Calculations on an O atom (neighbours Zn at 1.90 Å (which has 4 O), Zn at 1.92 Å (4 O), Zn at 1.99 Å (4 O), In at 2.19 Å (5 O)) in amorphous mixed oxide of indium, gallium and zinc in the atomic proportions 2:1:3 (pristine structure from quench run 7) with HSE06 ΔSCF on r²SCAN geometries (remark: not checked against measurements; a learned potential made the glass) yield an oxygen 1s core-level binding energy minus its mean value in the film without defects of 0.22 eV.